First-principles data

Within DFT (LDA), N2S3O2 in C2/c (at 4 GPa) is found to have a volume per atom of 13.3 Å³ per atom.
Within PET-MAD-S 1.6 (machine-learned potential), W$_{5}$Mo in P4/mmm is found to have a volume per atom of 15.9 Å³ per atom.